1. tetragonal Be₂TeO [P-4m2]: RPA@r2SCAN (remark: doubtful: the cell and its end members may not have kept one structure) energy relative to the composition-weighted average of BeTe and BeO in their F-43m forms 759.5 meV atom⁻¹